Simulation summary

| formula | symmetry | system | functional | remark | quadrupole coupling eQVzz/h of ¹¹⁵In [MHz] | field-gradient asymmetry η | net spin on the atom (in its Voronoi cell) [electrons] | net s spin on the atom (in its PAW sphere) [electrons] | net p spin on the atom (in its PAW sphere) [electrons] | net d spin on the atom (in its PAW sphere) [electrons] |
|---|---|---|---|---|---|---|---|---|---|---|
| bixbyite indium oxide | Ia-3 | Te substitutional on O (TeO), charge +1, spin 1/2, about C1 symmetry, nucleus: In with 6 O at 2.13 to 2.22 Å, 5.51 Å from the atom with the most spin | HSE06 | this charge is never the stable one | -107 | 0.72 | 0.003 | 0.002 | 0.001 | 0.001 |